{"compound": "ordered In₀.₂₅Ga₀.₇₅Se", "space_group": "Cm", "system": "nanosheet, 2 layers", "method": "HSE06@PBE", "remark": "doubtful", "EA [eV]": 4.0}
{"compound": "ordered In₀.₅Al₀.₅N(112̄0) surface", "space_group": "P3m1", "system": "9.9 Å film", "method": "PBE", "ionisation energy [eV]": 5.3}
{"compound": "Zn3SSe2", "space_group": "P3m1", "method": "HSE06@PBE", "computed largest energy gap near the Fermi level [eV]": 2.258, "computed occupied-unoccupied gap [eV]": 2.258}
{"compound": "TiGeSi(001) surface", "space_group": "C2/c", "system": "8.7 Å film", "method": "PBE", "density of states within about 0.2 eV of the Fermi energy [states/eV per atom]": 0.742}
{"compound": "Mg₂ZnSiO₅", "space_group": "Cmme", "method": "SevenNet-l3i5 (machine-learned potential)", "volume per atom [Å³ per atom]": 11}
{"compound": "cristobalite SiO₂(001) surface", "space_group": "P4₁2₁2", "system": "8.6 Å film", "method": "PBE", "EA [eV]": 4.1, "experiment": "SiO2 (phase not stated): electron affinity 0.9 eV"}
{"compound": "WSSe", "space_group": "P3̄m1", "system": "nanosheet, 1 layer", "method": "rev-vdW-DF2", "orientationally averaged effective hole mass (harmonic average) [m0]": 0.475}
{"compound": "W₂MoSi₆(110) surface", "space_group": "Fmmm", "system": "5.9 Å film", "method": "MACE-MPA-0 (machine-learned potential)", "γ_surf [J/m²]": 2.3}
{"compound": "CsTlClI", "space_group": "P4mm", "method": "PET-OMat-S+D3(BJ) (machine-learned potential)", "remark": "without LO-TO splitting", "maximum zone-center phonon frequency (no LO-TO splitting) [cm⁻¹]": 111}
{"compound": "WC(101̄0) surface", "space_group": "P6₃/mmc", "system": "7.6 Å film", "method": "PBEsol", "WF [eV]": 4.7, "experiment": "WC (P-6m2): work function 4.3 eV (approximate value)"}
{"compound": "SnZnSe2", "space_group": "R3m", "method": "PBE+D3(BJ)", "elastic tensor component C13 [GPa]": 11.82, "elastic tensor component C33 [GPa]": 36.04, "elastic tensor component C44 [GPa]": 8.52, "VRH Poisson's ratio": 0.279}
{"compound": "TiWAl₆", "space_group": "P4/mmm", "system": "neutral vacant W site (Va_W), 32-atom cell, from the pure elements", "method": "SCAN", "remark": "doubtful: it includes the strain energy of another functional's geometry", "formation enthalpy [eV]": 0.7}